First-principles data

According to HISS, Ti6InGaN2 (Fm-3m) has a calculated band gap of 0.00 eV.
At the HSE06 hybrid DFT level, tetragonal strontium calcium silicide (SrCaSi4) (I-4m2) shows a calculated band gap of 0.00 eV.
Measurements on TiO2 (C2/m) find a band gap of 3.0 eV (TiO2 (B), n-type). According to DFT-LDA, titanium(IV) oxide(B) has a calculated band gap of 2.69 eV.
According to HSE06 hybrid DFT, rhombohedral intermetallic La2Au (R-3m) has a calculated band gap of 0.00 eV.
According to DFT-LDA, hexagonal titanium palladium germanide (TiPdGe) (P-62m) (+1% uniaxial strain parallel to [11-20]) has a calculated band gap of 0.00 eV.
According to DFT (PBEsol), orthorhombic Mg2Cd3Se2Te3 (Imm2) (under 2 GPa) has a calculated band gap of 1.13 eV.
At the DFT-LDA level, trigonal zinc lanthanum arsenide (Zn2LaAs2) (P-3m1) shows a calculated band gap of 0.00 eV.
At the DD-r²SCANH level, orthorhombic barium magnesium oxide (BaMg3O4) (Cmmm) shows a calculated band gap of 4.87 eV.
According to vdW-DF-cx, tetragonal intermetallic Mo2Ag2Cu (I4mm) (+1.6% uniaxial strain parallel to [001]) has a calculated band gap of 0.00 eV.
According to evGW0@r²SCAN, rhombohedral strontium gold phosphide (Sr2AuP) (R3m) (at the lattice parameters of Ba2AuP) has a calculated band gap of 1.51 eV.
At the r2SCAN meta-GGA level, InGaAl2N4 (Amm2) (-1.5% biaxial strain in the (001) plane, other dimensions held) shows a calculated band gap of 2.26 eV.
According to DFT (PBEsol), rhombohedral rubidium potassium copper phosphide (RbK2Cu3P2) (R-3m) has a calculated band gap of 1.20 eV.
As measured, Sr2Nb2O7 (Cmc21) has a band gap of 4.0 eV (layered perovskite). According to HISS, Sr2Nb2O7 (Cmc21) has a calculated band gap of 4.92 eV.
According to PBE0, triclinic K2Al2SeS3 (P1) has a calculated band gap of 4.90 eV.
According to evGW0@r²SCAN, orthorhombic magnesium zinc oxide (Mg2ZnO3) (Immm) has a calculated band gap of 5.70 eV.
According to DD-RSH-CAM, monoclinic potassium silver thallium oxide (KAgTl2O2) (Cm) (at the lattice parameters of KNaTl2O2) has a calculated band gap of 1.48 eV.
According to HSE06 hybrid DFT, orthorhombic intermetallic Ta5Ru3 (Cmmm) has a calculated band gap of 0.00 eV.
According to HISS, monoclinic intermetallic BaSrBi10 (C2/m) (shear strain of +4.5% between the [010] and [100] directions) (remark: doubtful: it relaxed to a cell whose proportions differ from the given one's by over 8%) has a calculated band gap of 0.00 eV.
As measured, ZnSnP2 (I-42d) has a band gap of 1.66 eV. At the HISS level, ZnSnP2 (R3m) shows a calculated band gap of 0.85 eV.
According to HSE06 hybrid DFT, tetragonal AgCuHgPbTe4 (I-4) has a calculated band gap of 0.00 eV.
According to DFT (PBEsol), tetragonal intermetallic SrZn2InGa (I4mm) has a calculated band gap of 0.00 eV.
According to HSE06 hybrid DFT, rhombohedral intermetallic Lu2PtAl3 (R-3m) (at the lattice parameters of La2PtAl3) has a calculated band gap of 0.00 eV.
According to MN12-SX, CsPN2 (Fd-3m) has a calculated band gap of 4.59 eV.
At the LAK level, rhombohedral Mg2Zn2S3Te (R3m) shows a calculated band gap of 1.09 eV.